{"formula": "tavorite-type NiLiSO4F", "case": "neutral Ni monovacancy (site 2 of 2), 32-atom simulation cell", "xc": "r²SCAN-L", "net spin moment of the cell [μB]": 4, "largest spin moment on one atom [μB]": 1.910}
{"formula": "Cu2C3S3", "sg": "P-1", "xc": "PBEsol+DMFT", "largest lasting moment of a d shell in the paramagnet [μB]": 0.031, "largest instantaneous moment of a d shell [μB]": 0.463}
{"formula": "Ti2VGe6", "sg": "C222", "case": "(001) surface, 13.4 Å film", "xc": "DFT-PBEsol", "surface energy [J/m2]": 1.71}
{"formula": "TaCo5Al4", "sg": "P4/mmm", "case": "(101) surface, 8.2 Å film", "xc": "optB86b-vdW", "remark": "doubtful: it includes the strain energy of another functional's geometry", "surface energy [J/m2]": 3.18}